Simulation summary

| crystal | symmetry | method | remark | transverse speed of sound in a polycrystal [km/s] | elastic Debye temperature [K] |
|---|---|---|---|---|---|
| B₂Cr₂In | Cmmm, No. 65 | PBEsol | - | 3.586 | 542.6 |
| GaN₄Sc₂Y | C2/m, No. 12 | PBEsol | - | 4.573 | 667.6 |
| Cd₂Hg₂S₂SeTe | Pm, No. 6 | Stillinger-Weber (force field) | - | 1.932 | 212.4 |
| Au₂CrInO₄ | C2/m, No. 12 | r2SCAN | not the ground state | 2.180 | 308.4 |
| O₅Sr₂Zn₃ | Immm, No. 71 | PBEsol | - | 3.060 | 435.6 |
| Mg4TaVAs6 | Cm | PBEsol | - | 1.367 | 157.3 |
| CsRbTe | F-43m | PBEsol | - | 1.150 | 101.7 |
| Ge₂SSeSnTe | Cm, No. 8 | MACE-MPA-0 (machine-learned potential) | - | 1.496 | 165.6 |
| BiO₈Sb₃ | C2, No. 5 | MACE-MPA-0 (machine-learned potential) | - | 2.737 | 375.9 |
| As₂B₅PSb₂ | Imm2, No. 44 | PBEsol | - | 4.532 | 605.4 |
| BrClSr | F-43m, No. 216 | PBEsol | - | 1.683 | 181.4 |
| Ba2La2O2SeS2 | C2/m | HSE06 | - | 2.012 | 221.6 |
| AgAl₆In₂Zn | Amm2, No. 38 | HSEsol | - | 2.418 | 301.1 |
| ordered SrSe₀.₂₅Te₀.₇₅ | Cmmm, No. 65 | PBEsol | - | 2.185 | 221.8 |
| Ca₂MoO₈Se | I-4, No. 82 | LDA | - | 3.216 | 467.7 |
| GeK₂MgS₂Se₂ | C2, No. 5 | PBEsol | - | 2.070 | 235.1 |
| Cs4Na4PoTe3 | I4mm | PET-MAD-S 1.6 (machine-learned potential) | - | 1.361 | 131.4 |
| CuH₃Sr | Cmc2₁, No. 36 | PBEsol | - | 2.319 | 337.3 |
| Ba2SrMgAg2 | I4/mmm | PET-MAD-S 1.6 (machine-learned potential) | - | 1.629 | 166.3 |
| ordered Mo₀.₅W₂.₅Pt | C2/m, No. 12 | MACE-MPA-0 (machine-learned potential) | - | 1.912 | 256.2 |
| Au₂Si₅Sr₂Zn | Amm2, No. 38 | PET-OMat-S (machine-learned potential) | - | 2.136 | 261.6 |
| Cd₂Mg₂SSe₃ | P1, No. 1 | PBEsol | - | 1.840 | 209.5 |
| Ti3VC4 | Pm-3m | PBEsol | - | 6.180 | 957.5 |
| Cs₂KRbSSe | I2₁2₁2₁, No. 24 | HISS | - | 1.327 | 126.5 |